Compound, Space group, System, Theory, Volume [Å³/atom]
CoPtCu, P3m1, +0.8% biaxial strain in the (0001) plane, DFT (PBEsol), 13